DFT results

r²SCAN+rVV10 gives a top Zn atom (originally bonded to 3 O) carrying 2 hfac (the surface has 2 H on its O atoms) on pristine wurtzite ZnO(10-10) (1.34 nm² cell) (remark: a state may be metastable; crowded by its periodic images) a Bader net atomic charge (NAC) of Zn of 1.39 e, a summed ligand Bader charge of -1.60 e, an outward displacement of the Zn atom of 0.46 angstrom, a length of the shortest bond between Zn and a surface atom of 1.96 angstrom and a CN of Zn to the surface (remaining bonds, excluding ligands) of 3.